Simulation summary

crystal  theory  remark  log10 of the rate constant in cm³ molecule⁻¹ s⁻¹ (100 °C, singlet path, high-pressure limit)  log10 of the rate constant in cm³ molecule⁻¹ s⁻¹ (200 °C, singlet path, high-pressure limit)  log10 of the rate constant in cm³ molecule⁻¹ s⁻¹ (300 °C, singlet path, high-pressure limit)  log10 of the rate constant in cm³ molecule⁻¹ s⁻¹ (400 °C, singlet path, high-pressure limit)
oxidative addition reaction RhCl(PF3) + H2S → RhH(SH)Cl(PF3) in the gas phase  transition-state theory with Eckart tunneling on PBE0-D3(BJ)//ωB97X-D3(BJ)  the same calculation in ωB97M-V missed its lab check on rates; in ωB97M-V at 300 °C it's limited by collisions, so only an upper bound; part of the path wasn't followed, so the barrier may be higher; needs a change of spin, so may be far slower; another path, which needs no crossing of spins, may set the rate; overstated, as the saddle lies below the reactants; may be far slower at low pressure  -9.4  -9.3  -9.3  -9.3